With r2SCAN, we obtain for ScMnRhPt in F-43m a plasma frequency of 4.28 eV, a rms Fermi velocity of 5.34 ×10⁵ m/s, a resistivity times mean free path of 15.7 ×10⁻¹⁶ Ω m² and a spin polarisation of current of 42 %.